Computed values

Crystal & Space group & Case & Method & Remark & Result \\
\hline
MgSbSe3 & R-3 & - & PET-OMAD-S+D3(BJ) (machine-learned potential) & - & lowest ω$_{opt}$(Γ) (< 0 if imaginary) 47.75 1/cm \\
alpha-LiAlO$_{2}$ & - & - & PET-OMat-S (machine-learned potential) & - & lowest ω$_{opt}$(Γ) (< 0 if imaginary) 227.3 1/cm \\
AlCu & P4/mmm & -0.75% uniaxial strain along [110] & PET-OMat-S (machine-learned potential) & - & lowest ω$_{opt}$(Γ) (< 0 if imaginary) 209.4 1/cm \\
ordered Ta$_{0.5}$Nb$_{0.5}$Al$_{3}$ & Cmmm & -2.25% equibiaxial strain in (010) & GGA-PBEsol & - & lowest ω$_{opt}$(Γ) (< 0 if imaginary) 149.8 1/cm \\
Hf1 Mo1 O8 Ti2 & P2 & - & PET-OMat-S (machine-learned potential) & - & lowest ω$_{opt}$(Γ) (< 0 if imaginary) 112.8 1/cm \\
C1 Na4 S1 Sr1 & P-6m2 & - & SevenNet-l3i5 (machine-learned potential) & - & lowest ω$_{opt}$(Γ) (< 0 if imaginary) 49.85 1/cm \\
ZnSiPAs & R3m & - & PET-MAD-S 1.6 (machine-learned potential) & - & lowest ω$_{opt}$(Γ) (< 0 if imaginary) 78.65 1/cm \\
Mo2 N3 W1 & P-3m1 & - & SevenNet-0 (machine-learned potential) & - & lowest ω$_{opt}$(Γ) (< 0 if imaginary) 51.09 1/cm \\
Cd2SnGeO6 & R3 & - & GGA-PBE & - & lowest ω$_{opt}$(Γ) (< 0 if imaginary) 78.62 1/cm \\
Bi2 Mg1 Sn1 & R3m & - & PET-MAD-S 1.6 (machine-learned potential) & - & lowest ω$_{opt}$(Γ) (< 0 if imaginary) 17.30 1/cm \\
ordered Ta$_{0.5}$Nb$_{0.5}$C & P-6m2 & (0001) in-plane biaxial strain of +1.6%, no out-of-plane cell relaxation & SevenNet-l3i5 (machine-learned potential) & - & lowest ω$_{opt}$(Γ) (< 0 if imaginary) 140.8 1/cm \\
ZrOS & F-43m & - & GGA-PBE & - & lowest ω$_{opt}$(Γ) (< 0 if imaginary) -53.77 1/cm; orientationally averaged electronic relative permittivity ε$_{r}$,∞ 10.42; polarization-averaged long-wavelength refractive index 3.228; optical anisotropy Δn (n$_{e}$ − n$_{o}$) 0.000 \\
Ga1 In3 Se3 Te1 & P3m1 & - & PET-OMat-S+D3(BJ) (machine-learned potential) & - & lowest ω$_{opt}$(Γ) (< 0 if imaginary) 19.93 1/cm \\
CrMoN2 & Pmm2 & - & MACE-MPA-0 (machine-learned potential) & - & lowest ω$_{opt}$(Γ) (< 0 if imaginary) 169.7 1/cm \\
Ag3 Ni3 Sn2 & Amm2 & - & MACE-MPA-0 (machine-learned potential) & - & lowest ω$_{opt}$(Γ) (< 0 if imaginary) 44.39 1/cm \\
TaMnNiAl & F-43m & - & SevenNet-0 (machine-learned potential) & - & lowest ω$_{opt}$(Γ) (< 0 if imaginary) 125.6 1/cm \\
MgTl2N2 & R-3m & - & MACE-MPA-0 (machine-learned potential) & - & lowest ω$_{opt}$(Γ) (< 0 if imaginary) 43.89 1/cm \\
trigonal Te & P3$_{2}$21 & (0001) in-plane biaxial strain of -2.25%, no out-of-plane cell relaxation & vdW-DF2 & doubtful: it relaxed to a cell whose proportions differ from the given one's by over 8% & lowest ω$_{opt}$(Γ) (< 0 if imaginary) 68.30 1/cm \\
Pt1 S2 & - & atomically thin sheet, +4.8% in-plane biaxial strain & GGA-PBE & - & lowest ω$_{opt}$(Γ) (< 0 if imaginary) 264.5 1/cm \\
O3 Sr1 W1 & Pm-3m & cell parameters taken from BaWO$_{3}$ & r²SCAN & - & lowest ω$_{opt}$(Γ) (< 0 if imaginary) 86.64 1/cm \\
Ge1 Pb2 & I-4m2 & - & LDA & - & lowest ω$_{opt}$(Γ) (< 0 if imaginary) 21.62 1/cm \\
Co3 Fe1 Mn1 Ni3 & P4mm & - & MEAM (force field) & - & lowest ω$_{opt}$(Γ) (< 0 if imaginary) 140.6 1/cm \\
2H-WSe$_{2}$ & P6$_{3}$/mmc & -2.25% equibiaxial strain in (0001) & r²SCAN+rVV10 & - & lowest ω$_{opt}$(Γ) (< 0 if imaginary) 22.02 1/cm \\
Cu5 Nb1 & R-3c & - & MACE-MPA-0 (machine-learned potential) & - & lowest ω$_{opt}$(Γ) (< 0 if imaginary) 59.38 1/cm \\